crystal; system; functional; remark; log10 of the zero-point-corrected reverse rate per second (at 125 °C); log10 of the zero-point-corrected reverse rate per second (at 400 °C)
an O vacancy near the interface of SiO2 on the polar faces of Al0.25Ga0.75N; 5.9 Å into the amorphous SiO2 from interface 1, the metal face, (0001), of Al0.25Ga0.75N against SiO2, total charge 0, reaction: among the atoms of Si-Si + H2, a step that breaks H-H and forms Si-H and Si-H; r2SCAN+rVV10 + transition-state theory with a kT/h prefactor; "one path at one site in one model; a more direct path may be much lower; may include a change elsewhere in the stack; not checked against measurements"; -41.2; -18.9
near-interface V_N, Si3N4 on the polar faces of Al0.25Ga0.75N; 3.9 Å into the Al0.25Ga0.75N from interface 1, the metal face, (0001), of Al0.25Ga0.75N against Si3N4, total charge +1, reaction: the N vacancy + H2 → 2 H on its cations; HSE06 + transition-state theory with a kT/h prefactor; "one path at one site in one model; not checked against measurements"; -16.3; -4.2
an O vacancy near the interface of Al-doped HfO2/SiO2 on Si(001); 2.3 Å into the amorphous SiO2 from interface 2, the first interface of SiO2 with HfO2, total charge 0, reaction: Si-Si + H2 → Si-H + H-Si; HISS + transition-state theory with a kT/h prefactor; "one path at one site in one model; an end point may not be fully relaxed; not checked against measurements"; -24.3; -8.9
O vacancy in the interfacial region between Al2O3 and the As-terminated In0.5Ga0.5As(001) substrate; 1.8 Å into the amorphous Al2O3 from interface 1, the upper As-terminated (001) face of In0.5Ga0.5As against Al2O3, total charge 0, reaction: the O vacancy + H2 → 2 H on its cations; r2SCAN + transition-state theory with a kT/h prefactor; "one path at one site in one model; not checked against measurements"; -10.0; -0.4